- BaAuSn₃ [#107]: PBEsol+SOC temperature coefficient of resistance (TCR) at room temperature 0.34 % per K, volume resistivity at 77 K 4.3 μΩ cm, 8 nm wire resistivity at room temperature along the best of three axes 33 μΩ cm, current-weighted average electron MFP ⟨ℓ⟩ at room temperature 13 nm, Drude momentum relaxation time at room temperature 13 fs, electronic thermal conductivity from the Wiedemann–Franz law at room temperature 36 W m⁻¹ K⁻¹
- PdGaCrO₆ [#102]: HSE06 high-frequency dielectric constant 10.9, n 3.30, birefringence Δn 0.248, reflectivity below the band gap 0.286, electronic polarizability 16.4 Å³ per formula unit